Compound & Symmetry & Case & Method & Computed bandgap energy [eV] & expt. \\
\hline
ordered Si$_{0.5}$Ge$_{0.5}$ & P3m1 & P = 1 GPa & PBEsol & 0.15 & Si0.5Ge0.5 (alloy, amorphous): optical gap 1.43 eV (film, hydrogenated a-Si,Ge:H, about 50 at.% Ge, magnetron sputtered, Tauc plot) \\